First-principles data

| compound | symmetry | method | atomic volume [Å3/atom] |
|---|---|---|---|
| GeNiSiZr2 | C2/m, No. 12 | PBEsol | 16.1 |